First-principles data

AgAlOSe (space group Pmm2), at 2 GPa / PBE+D3(BJ) / unit cell dimension a 2.923 Å / lattice parameter b 4.634 Å / lattice parameter c 6.070 Å / volumetric mass density 4.641 g/cm³ / nearest-neighbor distance averaged over all atoms 2.165 Å
Pb3CdS4 (space group R-3m) / DFT-LDA / formation energy from the elements -0.69 eV/atom
ZrSnO4 (space group Cmmm) / GGA-PBEsol / GH 91.02 GPa / Hill-averaged Young's modulus 237.0 GPa
Y2ScAlO6 (space group P4/mmm) / MACE-MPA-0 (machine-learned potential) / lowest optical phonon frequency at Γ (imaginary shown as negative) -288.8 1/cm
Li2PdGa (space group F-43m) / PET-MAD-S 1.6 (machine-learned potential) / average volume per atom 13.8 Å^3/atom
Sn4AsF4Cl (space group Cm), +3% biaxial strain in the (010) plane / rev-vdW-DF2 / average volume per atom 22.2 Å^3/atom
Sn2V2Te5 (space group P-3m1) / rVV10 / average volume per atom 29.5 Å^3/atom
TaNbSi4 (space group P2), +3.38% shear strain between [001] and [100] / GGA-PBEsol / DOS near EF (about ±0.4 eV) 0.309 states/eV per atom / E(ε) − E(0) 7.409 meV/atom / shearing stress 4.853 GPa
BiRuO3 (space group R3c), +0.75% uniaxial strain along [0001] / GGA-PBE / DOS near EF (about ±0.2 eV) 0.708 states/eV per atom / E(ε) − E(0) 0.108 meV/atom / stress along the uniaxial loading direction (positive for tension) 0.626 GPa
Ni4B3 (space group C2/c), +2% biaxial strain in the (001) plane, other dimensions held / GGA-PBEsol / DOS near EF (about ±0.4 eV) 0.433 states/eV per atom
NaCaAsO4 (space group Pnma) / PET-OMat-S (machine-learned potential) (remark: without LO-TO splitting) / highest phonon wavenumber at q = 0 (without LO–TO splitting) 840 1/cm
SbAlPAs (space group Pmm2) / PET-OMat-S (machine-learned potential) / GH 27.17 GPa / Hill-averaged Young's modulus 68.00 GPa / ν_VRH 0.251 / polycrystalline longitudinal elastic wave velocity vl 4.189 km s⁻¹ / transverse wave speed cT in a polycrystalline solid 2.414 km s⁻¹ / Debye temperature (elastic) 282.0 K
Mg3ZnGe2Si2N8 (space group P1) / r²SCAN / computed smallest direct gap 3.889 eV
ordered Zn2Ge0.5Si0.5O4 (space group I-4), +1.5% uniaxial strain along [001] / rigid-ion Morse (force field) / average volume per atom 11.7 Å^3/atom
Sr3CuFe2O6 (space group P4/mmm), +1.5% uniaxial strain along [100] / MACE-MPA-0 (machine-learned potential) / average volume per atom 14.3 Å^3/atom
ordered In0.5Ga0.5Te (space group I222) / GGA-PBEsol / unit cell dimension a 6.829 Å / lattice parameter b 8.106 Å / lattice parameter c 8.150 Å / volumetric mass density 6.474 g/cm³ / nearest-neighbor distance averaged over all atoms 2.861 Å / distance from indium to the closest atom in its first coordination shell 2.810 Å